First-principles data

| formula | space group | functional | reflectivity at 450 nm [%] | reflectivity at 550 nm [%] | reflectivity at 633 nm [%] | reflectivity at 650 nm [%] |
|---|---|---|---|---|---|---|
| GaIn4Sn | C2/m, No. 12 | r2SCAN meta-GGA | 82 | 82 | 81 | 81 |